compound  system  theory  remark  E(most strongly bound state found) − E(separated reactants) [eV]  energy change from the most tightly bound state found to the separated products [eV]
6-coordinate surface site on α-AlF₃(011̄2)  ligand transfer F* + SiHCl(CH3)2 → Cl* + SiHF(CH3)2, which hands Cl to a top Al atom (originally bonded to 6 F), surface unit cell of 1.92 nm²  HSE06-D3(BJ)//r²SCAN+rVV10  not checked against measurements  -1.62  1.57